Computed values

Cu (Fm-3m), Al-Al pair (Al on Cu's site), 108-site supercell, 3.58 Å apart, on lattice sites 3.57 Å apart, sharing 4 host neighbours
functional: r2SCAN
remark: this method missed its lab check on indium's pairs in Cu and Ag; may not be converged with the k-mesh
binding energy (positive if they attract): 0.012 eV

single Bi atom on free-standing ML 1H-MoSe2 with one empty Se column
functional: HSE06+rVV10 on r2SCAN+rVV10 geometries
remark: the same calculation in r2SCAN+rVV10 missed its lab check
binding energy (at its deepest site, against the free atom, positive if bound): 3.13 eV
energy relative to the free atom (at the transition state for passing through): -1.10 eV
energy relative to an adatom on the pristine sheet (at its deepest site): -2.73 eV
energy relative to an adatom on the pristine sheet (at the transition state for passing through): -0.71 eV

single In adatom on freestanding single-layer h-BN with an B-centred tetravacancy (central B and its three neighbours removed)
functional: rev-vdW-DF2 on r2SCAN+rVV10 geometries
remark: the same calculation in r2SCAN+rVV10 missed its lab check
binding energy (at its deepest site, against the free atom, positive if bound): 1.10 eV
energy relative to the free atom (at the transition state for passing through): 1.94 eV
energy relative to an adatom on the pristine sheet (at its deepest site): -0.81 eV
energy relative to an adatom on the pristine sheet (at the transition state for passing through): 2.23 eV

Al (#225), Mn_Al + H_i defect complex, 1.73 Å pair in a 108-site cell, 3 host atoms common to both first shells, H–Al coordination number 3
functional: r2SCAN
remark: not checked against measurements; the functionals find different magnetic states
binding energy (positive if they attract): 0.100 eV

Mo (#229), Ti–Ti solute pair (both atoms on Mo lattice sites), 108-site supercell, 2.79 Å apart, on lattice sites 2.73 Å apart, sharing no host neighbours
functional: RPBE on rescaled r2SCAN geometries
remark: the same calculation in r2SCAN missed its lab check on indium's pairs in Cu and Ag
binding energy (positive if they attract): -0.205 eV

Ir (Fm-3m), N-N pair (interstitial N), 108-site supercell, 3.26 Å apart, sharing no host neighbours, each N beside 4 Ir
functional: PBEsol on rescaled r2SCAN geometries
remark: not checked against measurements; the interaction reaches far, so further shells and periodic images may matter
binding energy (positive if they attract): 0.301 eV

single Li atom on free-standing ML 1H-WS2 with a pair of nearest-neighbour vacant S columns
functional: RPBE on r2SCAN+rVV10 geometries
remark: the same calculation in r2SCAN+rVV10 missed its lab check
binding energy (at its deepest site, against the free atom, positive if bound): 2.33 eV
energy relative to an adatom on the pristine sheet (at its deepest site): -1.39 eV

one Cr atom on free-standing monolayer 1T-PtSe2 with two Se vacancies, one in each face and as close as they can be
functional: RPBE on r2SCAN+rVV10 geometries
remark: the same calculation in r2SCAN+rVV10 missed its lab check; a lower state that displaces an atom of the sheet isn't counted
binding energy (at its deepest site, against the free atom, positive if bound): 2.85 eV
energy relative to an adatom on the pristine sheet (at its deepest site): -1.72 eV

one Pt atom on free-standing graphene with a divacancy
functional: HSE06+rVV10 on r2SCAN+rVV10 geometries
remark: the same calculation in r2SCAN+rVV10 missed its lab check
binding energy (at its deepest site, against the free atom, positive if bound): 7.47 eV
energy relative to the free atom (at the transition state for passing through): -7.39 eV
energy relative to an adatom on the pristine sheet (at its deepest site): -5.87 eV
energy relative to an adatom on the pristine sheet (at the transition state for passing through): -5.79 eV

single Cu adatom on a free-standing pristine 1T-SnS2 monolayer
functional: RPBE on r2SCAN+rVV10 geometries
remark: the same calculation in r2SCAN+rVV10 missed its lab check
binding energy (at its deepest site, against the free atom, positive if bound): 2.22 eV
energy relative to the free atom (at the transition state for passing through): -0.06 eV

single Cd adatom on a free-standing pristine 1T-HfSe2 monolayer
functional: rev-vdW-DF2 on r2SCAN+rVV10 geometries
remark: the same calculation in r2SCAN+rVV10 missed its lab check
binding energy (at its deepest site, against the free atom, positive if bound): 0.18 eV

single Fe atom on S-deficient freestanding monolayer 1T-HfS2, one S atom removed from the top surface
functional: RPBE on r2SCAN+rVV10 geometries
remark: the same calculation in r2SCAN+rVV10 missed its lab check
binding energy (at its deepest site, against the free atom, positive if bound): 3.33 eV
energy relative to the free atom (at the transition state for passing through): -1.39 eV
energy relative to an adatom on the pristine sheet (at its deepest site): -0.12 eV
energy relative to an adatom on the pristine sheet (at the transition state for passing through): 1.82 eV